c-Si, defect pair of an In substitutional and a Se substitutional, charge +1, atom: Si with 3 Si at 2.34 to 2.36 Å and 1 Se at 2.45 Å, 2.5 Å from the defect by r²SCAN ΔSCF (remark: such values missed their lab check; one k-point can split like atoms by about 0.3 eV; the frozen core may make Si's shifts 10 to 20% too large) => E_B(Si 2p) − E_B(Si 2p, perfect crystal) 1.16 eV, Si 2p initial-state CLS vs. defect-free bulk 1.21 eV, final-state term of the Si 2p CLS (referenced to the defect-free bulk) -0.05 eV
reaction N2H4* → 2 NH2* on Mo(110) precovered with 1.7 PhEt per nm², 1.75 nm² cell, PhEt: ethylbenzene by rev-vdW-DF2 (remark: the search may have missed a lower arrangement of the layer) => d(N–N) at the saddle point for the bond being cleaved 1.76 Å, imaginary frequency of the transition state (magnitude, rigid slab) 600 cm-1, q_ads(TS), net Bader charge -0.24 e, zero-point energy correction to the forward activation energy -0.09 eV
free pair of neutral calcium and yttrium atoms, lowest electronic state found, positive when Y carries the partial positive charge by scalar-relativistic r²SCAN => dipole moment function μ(R) at R = 0.25 Å 2.71 D, dipole moment function μ(R) at R = 0.3 Å 2.11 D, dipole moment function μ(R) at R = 0.35 Å 1.95 D, dipole moment function μ(R) at R = 0.4 Å 1.74 D, dipole moment function μ(R) at R = 0.45 Å 1.56 D, dipole moment function μ(R) at R = 0.5 Å 1.50 D
gaseous HfCp2H2, name: bis(cyclopentadienyl)dihydridohafnium by PBE0-D3(BJ)//ωB97X-D3(BJ) (remark: not checked against measurements) => vertical ionization energy 8.65 eV, IE_ad (rearranged cation structure) 6.72 eV, adiabatic electron affinity EA_ad 0.29 eV, anion VDE 0.40 eV
polar o-phase of HfO2 (Pca2₁), (011) layer biaxially strained by -3% by r²SCAN+rVV10 (remark: not checked against measurements) => calculated electronic band gap 4.90 eV
wurtzite GaN in P63mc, native N interstitial, energetically preferred configuration in each charge state by HSE06 (remark: not checked against measurements) => relaxation volume in charge state 0 12.0 Å³, slope of the defect formation energy versus biaxial strain in the (001) plane (tensile positive) for charge state 0 -283 meV/%, lowest slope of formation energy vs. tensile strain among defect orientations, uniaxial stress along [100], charge 0 -128 meV/%, strain derivative of the defect formation energy for uniaxial stress along [100] (tensile strain positive), charge state 0, maximum over defect orientations -33 meV/%
a-SiO2 (4.1 OH/nm²), band of the rock of CH3 bonded to N (mixed with the symmetric N-C stretch of CH3 bonded to N; Si-N stretch of N bonded to two C and Si; the 5th highest in wavenumber of 6 such; one mode per cell) at the reacting site after the step O-H* + SiMe2(NMe2)2 → O-SiMe(NMe2)2* + CH4, supercell cross-section 1.5 nm² by rev-vdW-DF2 (remark: not checked against measurements; one small patch, and a learned potential made the glass; the product may have lower forms) => infrared band strength per cell for out-of-plane polarisation 9.5 km/mol
loss of CO from gas-phase Rh(CO)(NH3)⁺ to form Rh(NH3)⁺ by ωB97M-V//ωB97X-D3(BJ) (remark: not checked against measurements; unsure, as CCSD(T) disagrees; a ground state's spin is unsure) => dissociation energy (T = 0 K) 1.59 eV
gaseous W(CO)5(NCMe)⁻, doublet, in loosely held pieces, anion of: (acetonitrile)pentacarbonyltungsten by ωB97X-D3(BJ) => minimum interatomic separation between W and C 1.950 Å, d(W–N) 6.792 Å
the gas-phase dissociation GaCl2(Me-amd) → GaCl(Me-amd) + Cl, Me-amd: N,N'-dimethylacetamidinato by r²SCAN-D4//ωB97X-D3(BJ) (remark: not checked against measurements) => bond dissociation energy D_0 4.45 eV
N2H4 adsorbed on Ir(111) by rev-vdW-DF2 (remark: this method missed its lab check) => E_ad (negative = bound) -1.73 eV, formation energy (reference species: NH3(g), H2(g)) 0.17 eV
layer of adsorbed NH2 on Si/Ti-terminated C54-phase TiSi2(131) (lattice parameters a < b < c), cell cross-section 1.11 nm^2 by rev-vdW-DF2 (remark: the surface itself rearranges) => work function Φ at 11.8 nm⁻² 2.29 eV, q_Bader per adsorbate (average, 11.8 nm⁻²) -0.75 e
Ge-doped 3C-SiC (F-43m) with 3.7% of the C sites substituted (1.8×10²¹ cm⁻³), periodic charge-neutral doping, pristine r2SCAN lattice constants, SOC not included by TASK on r²SCAN geometries (remark: not checked against measurements) => host-band free-carrier density normalised to the dopant density 0.00
gaseous AlH2(nPr), name: dihydrido(propyl)aluminium by ωB97M-V//ωB97X-D3(BJ) => energy change on structural relaxation of the cation after vertical ionization -0.99 eV
Si-terminated MnP-type NiSi(011) with a flat, clean surface, cut with its top layer 0.78 Å above the next (Ni) layer, primitive surface cell by PBEsol + Boltzmann transport (remark: the same calculation in r2SCAN missed its lab check on pure metals) => non-specularity 1 − p of electron scattering (0 if specular) 0.926, surface-scattering contribution to the resistivity–thickness product per surface, thick-film limit, averaged over current directions 20.57 μΩ cm nm, one surface's contribution to (ρ − ρ_0)d in a thick film with current along [100] 11.49 μΩ cm nm, one surface's contribution to (ρ − ρ_0)d in a thick film with current along [01-1] 29.63 μΩ cm nm, fraction of drift momentum lost in electron scattering, 1 - p, before relaxation (0 if specular) 0.925, (ρ_film − ρ_0)·t/2 for a thick film with two identical, totally diffuse surfaces 22.20 μΩ cm nm
bare amorphous InGaZnO4, surface Zn atom (bonded to 3 O, and to O of the adsorbate; 1.5 Å below the adsorbate-free surface's top heavy atom) beside intact adsorbed CO2, coverage 0.86 per nm² by HSE06 ΔSCF on r²SCAN+rVV10 geometries (remark: its lab check passed, but had no case like this; one small patch, and a learned potential made the glass; a bond of the surface opens) => Zn 2p3/2 binding energy shift relative to the substrate peak 0.33 eV
hexafluoroacetylacetone (enol) adsorbed on bare bixbyite Y2O3(111), undissociated, 0.52 molecules/nm² by r²SCAN+rVV10 (remark: not checked against measurements; at best metastable, as a reacted form is lower in r2SCAN+rVV10) => energy of adsorption, negative when adsorption is favorable -3.23 eV
monoclinic ZrO2, defect pair of Ge at the Zr position and the O vacancy, charge state 0, at the O site coordinated by 3 Zr at 2.05–2.16 Å by r2SCAN => Bader charge on a single O atom at 2.1 Å from the defect centre -1.31 e, Bader charge on a single O atom at 2.3 Å from the defect centre -1.31 e, Bader charge on a single Zr atom at 2.6 Å from the defect centre 2.62 e, Bader charge on a single O atom at 2.7 Å from the defect centre -1.31 e, Bader charge on a single O atom at 2.8 Å from the defect centre -1.30 e, Bader charge on a single O atom at 2.9 Å from the defect centre -1.34 e
zinc-blende Si0.5Ge0.5 in F-43m, defect pair of the Ge vacancy and the F interstitial, ordered alloy, total magnetic moment 2 μB for q = -1 and 1 μB for q = -2 by HSE06 (remark: the spin is unsure; such barriers missed their lab check, and real ones can be far lower) => classical activation energy for electron capture at charge -1, from the CC diagram 0.01 eV, nonradiative electron capture barrier in the Marcus approximation, charge state -1 before capture 0.01 eV, activation barrier for capture of a hole at charge -2, Marcus model 1.15 eV
CH_ad on the Al3Sc(111) facet terminated by both Al and Sc in the presence of 13.8 preadsorbed aluminum atoms per nm², cell cross-section 1.16 nm^2 by rev-vdW-DF2 => shortest C–Al bond length between adsorbate and surface 2.00 Å, shortest C–Sc bond length between adsorbate and surface 2.73 Å, intramolecular C–H bond length of the adsorbed species 1.11 Å
(0001) face of beta-Si3N4 carrying 6.0 NH2 sites and 6.0 NH sites per nm², band of the symmetric N-H stretch of hydrogen-bonded NH2 bonded to Si (the lower in wavenumber of 2 such; 2 modes per cell) at the reacting site after the step N-MoF5* + N2H4 → N-MoF4(NHNH2)* + HF (earlier: MoF6 binds at N-H and loses F as HF; one surface proton had also moved), supercell cross-section 1.5 nm² by rev-vdW-DF2 (remark: such values missed their lab check in r2SCAN+rVV10; the product may have lower forms) => intensity-weighted mean harmonic frequency 3356 cm-1
amorphous In-Ga-Zn-O (In:Ga:Zn = 3:1:2), O atom (bonded to 2 In and 1 Ga; 3.82 Å from the defect) at interstitial H (charge -1; as a hydroxyl; nearest metals Zn at 2.3 Å, Zn at 2.5 Å, In at 2.6 Å, In at 2.6 Å and In at 2.9 Å) by HSE06 on r²SCAN geometries (remark: such values missed their lab check; a learned potential made the glass; it may ionize in a larger cell; metals trap two of the electrons, and in HSE06 such forms are almost never as stable as charge +1; the sign means little, as η is near 1) => C_Q(¹⁷O) 5.46 MHz
Ag on Ti's site in amorphous Ti42C17N41, mean over sites by PBEsol on r²SCAN geometries (remark: not checked against measurements; a learned potential made the glass; some hops differ from the host atom's; only 2 sites gave a value; sites were chosen for an easy hop of the host's atom) => E_b(solute–V_Ti), neighbouring pair, positive for attraction 0.70 eV
polar orthorhombic (Pca21) ZrO2 with Sc on 6.25% of the cation sites and compensating vacancies on 1.56% of the O sites, stress-free, one quasi-random Zr30Sc2O63 cell, single domain, axis 1 the long one and 3 along the polarization as counted from fluorite by HSE06 (remark: not checked against measurements) => elastic stiffness constant C44 83 GPa, elastic stiffness constant C55 75 GPa, elastic stiffness constant C66 111 GPa